First-principles data

We ran r2SCAN+rVV10//rev-vdW-DF2 on the reaction RhCp(CO)2* → RhCp(CO)* + CO* on Rh(111) (remark: the same calculation in rev-vdW-DF2 missed its lab check; it probably has a faster way to split; the slab's lower magnetic state isn't used) and found that its forward activation barrier from the adsorbed reactant is 0.04 eV and its energy of the activated complex relative to the reactant in the gas phase is -3.60 eV. When Ru(C2H4)* → Ru* + C2H4* on the Ru(10-11) surface is calculated with optB88-vdW//rev-vdW-DF2 (remark: the same calculation in rev-vdW-DF2 missed its lab check; DFT didn't follow the whole path), the forward activation barrier from the adsorbed reactant is 0.44 eV. When the loss of one Cl atom from adsorbed SiCl3 to the Mo(110) surface, leaving SiCl2* and Cl* is calculated with RPBE//rev-vdW-DF2 (remark: the saddle is mainly another motion than the bond's breaking), the forward activation barrier from the adsorbed reactant is 0.03 eV.